Simulation summary

crystal & space group & method & remark & result \\
\hline
Ba2HFBr2 & P-4m2 & optB88-vdW & - & elastic tensor component C$_{13}$ 31.06 GPa; elastic tensor component C$_{33}$ 53.18 GPa; elastic tensor component C$_{44}$ 18.75 GPa; Voigt-Reuss-Hill Poisson ratio ν$_{VRH}$ 0.295; longitudinal acoustic velocity (polycrystalline average) 3.650 km/s; polycrystalline transverse sound velocity 1.967 km/s \\
NbY$_{2}$KO$_{6}$ & #146 & MACE-MPA-0 (machine-learned potential) & without LO-TO splitting & highest optical phonon frequency at Γ 650 cm^-1 \\
SnRh$_{3}$ & #69 & MACE-MPA-0 (machine-learned potential) & - & mean atomic volume 15 Å³/atom \\
GaAlSrTe$_{4}$ & #23 & AM05 & doubtful: it includes the strain energy of another functional's geometry & energy relative to the composition-weighted average of SrAl$_{2}$Te$_{4}$ and SrGa$_{2}$Te$_{4}$ in their I422 forms 1.317 meV/atom \\